We ran GGA-PBEsol on NaUSe4 [R-3m] (remark: doubtful: the cell is unstable against strain in DFT) and found that its elastic constant C11 is 52.62 GPa, its elastic constant C12 is 49.92 GPa, its elastic constant C13 is 28.92 GPa, its elastic constant C33 is 32.41 GPa and its elastic constant C44 is -9.35 GPa.
We ran PET-OMat-S (machine-learned potential) on LiPtNiGa [F-43m] and found that its elastic constant C11 is 126.0 GPa, its elastic constant C12 is 142.0 GPa and its elastic constant C44 is 81.94 GPa.
When Ru5Mo3 [P4/mmm] is calculated with HSEsol (remark: doubtful: the cell is unstable against strain in DFT), the elastic constant C11 is 371.7 GPa, the elastic constant C12 is 378.8 GPa, the elastic constant C13 is 220.6 GPa, the elastic constant C33 is 404.7 GPa and the elastic constant C44 is 133.4 GPa.
We ran SevenNet-0 (machine-learned potential) on Zr2Nb5 [I4/mmm] and found that its elastic constant C11 is 172.0 GPa, its elastic constant C12 is 129.3 GPa, its elastic constant C13 is 128.7 GPa, its elastic constant C33 is 151.2 GPa and its elastic constant C44 is -3.03 GPa.
We ran r²SCAN on Ni7Ga [I4/mmm] (on the lattice of Fe7Ga) (remark: doubtful) and found that its elastic constant C11 is 234.6 GPa, its elastic constant C12 is 3.38 GPa, its elastic constant C13 is 139.9 GPa, its elastic constant C33 is 102.1 GPa and its elastic constant C44 is 105.9 GPa.
When NdY2O4Cl [P4/mmm] is calculated with MACE-MPA-0 (machine-learned potential), the elastic constant C11 is 173.2 GPa, the elastic constant C12 is 49.71 GPa, the elastic constant C13 is 5.42 GPa, the elastic constant C33 is 50.45 GPa and the elastic constant C44 is -41.34 GPa.
When RuIr2Ge [Fm-3m] is calculated with r²SCAN (remark: doubtful), the elastic constant C11 is 187.9 GPa, the elastic constant C12 is 265.0 GPa and the elastic constant C44 is 33.25 GPa.
We ran GGA-PBEsol on LaN2 [Fm-3m] (remark: doubtful: the cell is unstable against strain in DFT) and found that its elastic constant C11 is 20.45 GPa, its elastic constant C12 is 151.3 GPa and its elastic constant C44 is 32.87 GPa.
When CaP2GeO6 [R-3] (on the lattice of CaB2GeO6) is calculated with GGA-PBEsol (remark: doubtful: the cells may be in different spin or electronic states, so their differences needn't come from the stated change), the elastic constant C11 is 349.6 GPa, the elastic constant C12 is 209.5 GPa, the elastic constant C13 is 111.0 GPa, the elastic constant C33 is 191.9 GPa and the elastic constant C44 is -0.02 GPa.
We ran SevenNet-0 (machine-learned potential) on PrAg3Sb2 [P-3m1] and found that its elastic constant C11 is 100.2 GPa, its elastic constant C12 is 58.50 GPa, its elastic constant C13 is 50.33 GPa, its elastic constant C33 is 79.88 GPa and its elastic constant C44 is 9.62 GPa.
We ran MACE-MPA-0 (machine-learned potential) on Al4NAs2Sb [R3m] and found that its elastic constant C11 is 35.04 GPa, its elastic constant C12 is 98.25 GPa, its elastic constant C13 is 64.42 GPa, its elastic constant C33 is 141.0 GPa and its elastic constant C44 is 24.94 GPa.
When PtNi8CuSn2 [P3m1] is calculated with PET-OMat-S (machine-learned potential), the elastic constant C11 is 269.5 GPa, the elastic constant C12 is 144.9 GPa, the elastic constant C13 is 103.3 GPa, the elastic constant C33 is 284.0 GPa and the elastic constant C44 is 21.78 GPa.
When ScTaN2O [P4mm] is calculated with BEEF-vdW, the elastic constant C11 is 178.5 GPa, the elastic constant C12 is 72.70 GPa, the elastic constant C13 is 44.24 GPa, the elastic constant C33 is 73.69 GPa and the elastic constant C44 is -230.1 GPa.
When HgCu2SbS4 [I-42m] is calculated with PET-MAD-S 1.6 (machine-learned potential), the elastic constant C11 is 78.84 GPa, the elastic constant C12 is 58.52 GPa, the elastic constant C13 is 58.60 GPa, the elastic constant C33 is 82.08 GPa and the elastic constant C44 is 0.03 GPa.
When ScAl6BN8 [P3m1] is calculated with PET-OMat-S (machine-learned potential), the elastic constant C11 is 215.5 GPa, the elastic constant C12 is 235.2 GPa, the elastic constant C13 is 97.92 GPa, the elastic constant C33 is 377.9 GPa and the elastic constant C44 is 63.07 GPa.
When In6Al2N3As5 [R3m] is calculated with PET-OMat-S (machine-learned potential), the elastic constant C11 is -380.9 GPa, the elastic constant C12 is 516.0 GPa, the elastic constant C13 is 45.26 GPa, the elastic constant C33 is 138.7 GPa and the elastic constant C44 is 8.34 GPa.
We ran PET-MAD-S 1.6 (machine-learned potential) on Ca2MgAg4Cd3 [P-4m2] and found that its elastic constant C11 is 44.56 GPa, its elastic constant C12 is 50.08 GPa, its elastic constant C13 is 46.17 GPa, its elastic constant C33 is 88.07 GPa and its elastic constant C44 is 19.07 GPa.
When TiSi [P4/mmm] is calculated with rev-vdW-DF2 (remark: doubtful: the cell is unstable against strain in DFT), the elastic constant C11 is 245.6 GPa, the elastic constant C12 is 50.05 GPa, the elastic constant C13 is 103.5 GPa, the elastic constant C33 is 259.0 GPa and the elastic constant C44 is 77.19 GPa.
We ran GGA-PBEsol on Pb2GeO4 [I4/mmm] (remark: doubtful: the cell is unstable against strain in DFT) and found that its elastic constant C11 is 191.7 GPa, its elastic constant C12 is 81.25 GPa, its elastic constant C13 is 80.72 GPa, its elastic constant C33 is 182.3 GPa and its elastic constant C44 is -25.02 GPa.
When Pd2NiSi2 [P3m1] is calculated with PET-OMat-S (machine-learned potential), the elastic constant C11 is 128.2 GPa, the elastic constant C12 is 130.3 GPa, the elastic constant C13 is 109.4 GPa, the elastic constant C33 is 211.2 GPa and the elastic constant C44 is 50.92 GPa.
When PuCl3 [P63/mmc] is calculated with GGA-PBEsol (remark: doubtful: the cell is unstable against strain in DFT), the elastic constant C11 is 45.26 GPa, the elastic constant C12 is 101.2 GPa, the elastic constant C13 is 34.64 GPa, the elastic constant C33 is 145.8 GPa and the elastic constant C44 is 14.17 GPa.
When B2 NbRu [Pm-3m] is calculated with PET-OMat-S (machine-learned potential) (remark: doubtful: the cell is unstable against strain in DFT), the elastic constant C11 is 200.8 GPa, the elastic constant C12 is 236.7 GPa and the elastic constant C44 is 57.11 GPa.
When WRh4Al3 [I4/mmm] is calculated with GGA-PBEsol (remark: doubtful: the cell is unstable against strain in DFT), the elastic constant C11 is 327.6 GPa, the elastic constant C12 is 157.8 GPa, the elastic constant C13 is 182.0 GPa, the elastic constant C33 is 346.1 GPa and the elastic constant C44 is 85.13 GPa.
When Ni3PO7 [R3m] is calculated with SevenNet-0 (machine-learned potential) (remark: not the ground state; doubtful: it relaxed to a cell whose proportions differ from the given one's by over 8%), the elastic constant C11 is -31.80 GPa, the elastic constant C12 is 145.2 GPa, the elastic constant C13 is 58.50 GPa, the elastic constant C33 is 137.2 GPa and the elastic constant C44 is -11.03 GPa.